compound & method & remark & neutral defect formation energy (W-rich, Si from diamond-structure Si) [eV] & neutral defect formation energy (Se-rich, Si from diamond-structure Si) [eV] \\
\hline
substitutional Si on the Se site in freestanding 2H-WSe$_{2}$ monolayer & r2SCAN+rVV10 & a lower bound, as the guest's own compounds aren't counted; not checked against measurements & 2.35 & 3.16 \\